Computed values

With ωB97M-V, we obtain for the gas-phase reaction Mo(O)HBr3 → MoOBr2 + HBr (remark: the program warned about an electronic state) an absolute value of the TS imaginary frequency of 347 cm^-1, a breaking Mo-H bond length in the transition state of 1.956 angstrom, a breaking Mo-Br bond length in the transition state of 2.620 angstrom and a forming Br-H bond length in the transition state of 1.552 angstrom.
Calculations on NO on the Mo/Si-terminated (110) surface of tetragonal MoSi₂ with detailed balance with unit sticking on optB88-vdW//rev-vdW-DF2 (remark: the same calculation in rev-vdW-DF2 missed its lab check on binding energies; some starts fell apart, so it may be short-lived) yield a log10(kd/s⁻¹) for desorption at 200 °C of -16.2, a log10(kd/s⁻¹) for desorption at 300 °C of -10.4 and a log10(kd/s⁻¹) for desorption at 400 °C of -6.3.
With r2SCAN+rVV10, we obtain for Ru_3 cluster on low-cristobalite SiO₂(101) with 4.9 single silanol groups per square nanometre (remark: this method missed its lab check; reactions weren't searched for, so a lower one may exist) an energy of the configuration with broken surface bonds relative to the lowest-energy intact one of -1.09 eV.
Calculations on the surface reaction CH₂C(C)CC(CH)CH₂_ads → CH₂C(C)CC(CH)CH_ads + H_ads on single-crystal Ru(101̄5) with rev-vdW-DF2 (remark: this method missed its lab check) yield a forward barrier Ea,fwd, referenced to the adsorbed reactant of 1.01 eV.
With RPBE on rescaled r2SCAN geometries, we obtain for an interstitial carbon atom paired with a substitutional chlorine atom on the copper site in copper (Cu) in Fm3̄m, No. 225 (pair at 2.74 Å in a cell of 108 lattice sites, no bridging host atoms, 5 Cu in the first shell of C) (remark: not checked against measurements) an Eb (positive if bound) of -0.296 eV.
With RPBE//rev-vdW-DF2, we obtain for the elementary step CHCHCH* → C₂H₂* + CH* on TiN(100) with mixed N/Ti termination (remark: not checked against measurements) a ΔE of reaction with adsorbates at infinite separation of 1.94 eV.
Calculations on single-atom Zn adsorbate on the Ir(111) facet with rev-vdW-DF2 yield an adsorption-induced change in zero-point energy of 0.02 eV, a Bader net charge Q_ads of 0.41 e, a work function change upon adsorption at one adsorbate per 1.03 nm² of -0.56 eV and a highest-frequency harmonic mode of the adsorbate of 182 cm^-1.
With DD-r2SCAN, we obtain for Rh incorporated on the Ga sublattice (Rh_Ga) in indium gallium zinc oxide (InGaZnO₄) in P2/m, No. 10 (cation-ordered structure, total magnetic moment 0 μB for q = +2 and 1 μB for q = +1) a transition level ε(+2/+1) measured from the VBM of 0.99 eV and a transition level ε(+2/+1) measured down from the CBM of 3.10 eV.